First-principles data

Task: estimate the HSE result for As1 Cs4 H1 [Pmmm] (remark: the magnetic order is undecided).
Answer: net moment 0.21 μB/atom

Task: estimate the r²SCAN0 result for anti-K2NiF4-type Sr<sub>4</sub>Sb<sub>2</sub>O.
Answer: net moment 0.00 μB/atom